r²SCAN run on H_i in amorphous InGaZnO4 with a low mass density of 4.75 g/cm³, 168-atom sample no. 2 (remark: a learned potential made the glass; not checked against measurements) finished: ⟨E⟩ over all O sites minus E of the most stable configuration found, charge state +1 = 0.98 eV, standard deviation of the energy over all O sites, charge +1 = 0.38 eV
r²SCAN+rVV10 run on dried non-crystalline SiO2 with strained, surface-exposed Si and free OH at an areal density of 1.4 nm⁻², C atom (in CHO2; bonded to H and 2 O) of reacted HCOOH (split into CHO2 (on Si) and H (on O)), coverage 0.69 per nm² (remark: one small patch, and a learned potential made the glass; the surface is metastable, as it has a lower form; other products may be lower) finished: d(C–H) = 1.10 Å, min. C-O bond distance = 1.20 Å, maximum C–O bond length = 1.34 Å, vertical position with respect to the top non-H surface atom prior to adsorption = 1.0 Å